According to r2SCAN meta-GGA, perovskite NaOsO3 has a Na-projected mean phonon frequency of 204 cm-1, an Os-projected mean phonon frequency of 194 cm-1 and an O-projected mean phonon frequency of 439 cm-1.
At the r2SCAN meta-GGA level, inverse perovskite LiBaH3 shows a Li-projected mean phonon frequency of 343 cm-1, a Ba-projected mean phonon frequency of 92 cm-1 and a H-projected mean phonon frequency of 783 cm-1.
At the r2SCAN meta-GGA level, Cu6ZrWS8 (F-43m, no. 216) shows a Cu-projected mean phonon frequency of 126 cm-1, a Zr-projected mean phonon frequency of 228 cm-1, a W-projected mean phonon frequency of 169 cm-1 and a S-projected mean phonon frequency of 266 cm-1.
At the r2SCAN+rVV10 level, SrLaAgTe2Se (Cmcm, no. 63) shows an Ag-projected mean phonon frequency of 84 cm-1, a Sr-projected mean phonon frequency of 88 cm-1, a La-projected mean phonon frequency of 105 cm-1, a Te-projected mean phonon frequency of 96 cm-1 and a Se-projected mean phonon frequency of 130 cm-1.